Computed values

We ran PET-OMat-S (machine-learned potential) on VHfTaO6 (space group P42nm) and found that its elastic stiffness constant C44 is 63.53 GPa, its Poisson's ratio νH in the Hill approximation is 0.321, its vL (polycrystal) is 6.371 km s⁻¹, its polycrystalline transverse sound velocity is 3.275 km s⁻¹ and its ΘD (elastic) is 477.8 K.